With PBEsol ΔSCF on r2SCAN+rVV10 geometries, we obtain for a surface Y atom (bonded to 4 O and 2 F, and to Cl of the adsorbate; 0.9 Å below the adsorbate-free surface's top heavy atom) beside reacted SiMe3Cl (split into C3H9Si (on O) and Cl (on Y)) on surface-fluorinated bixbyite Y2O3(111) (3.1 F_br/nm²) (adsorbed at a surface density of 0.52 × 10¹⁴ per cm²) (remark: its lab check passed, but had no case like this; its calibration, in a metal, may not carry over; other products may be lower; less sure for a transition metal in a compound) an Y 3d5/2 BE (vs. E_vac of the adsorbate-free surface, one-point calibration to experiment) of 161.50 eV.